DFT results

formula & space group & system & method & result \\
\hline
orthorhombic TlCuHfS$_3$ (thallium copper hafnium sulfide) & Cmcm, orthorhombic & - & hybrid DFT (HSE06) & computed min. direct gap 1.77 eV \\
monoclinic Nb$_2$Cr$_2$C$_3$ (niobium chromium carbide) & C2/m, monoclinic & - & DFT (r2SCAN) & V/N 11.1 Å3/atom \\
NpPt4Ag & F-43m & - & r2SCAN+rVV10, with independent particles & imaginary part of the film's refractive index at 365 nm 2.95; n$_{film}$(365 nm) 2.14 \\
monoclinic Ga$_2$Al$_4$O$_9$ (gallium aluminum oxide) & C2/m, monoclinic & - & hybrid DFT (HSE06) & V/N 9.7 Å3/atom \\
BaCeO3 & Pnma & - & DFT (r2SCAN) & bulk elastic modulus 120 GPa \\
orthorhombic perovskite ScVO$_3$ & - & - & DFT (r2SCAN) & formation energy per atom -3.21 eV atom⁻¹ \\
orthorhombic Ca$_2$Pt$_8$Si (calcium platinum silicide) & Amm2, orthorhombic & (140) facet & DFT (r2SCAN) & E$_{surf}$ 1.51 J m-2 \\
hexagonal Mg$_2$Sn$_3$O$_8$ (magnesium tin oxide) & P6$_3$mc, hexagonal & temperature: 300 & hybrid DFT (HSE06) & component of the lattice thermal conductivity tensor along c at 300 K (DFT-HSE06, BTE) 6.67 W/(m K) \\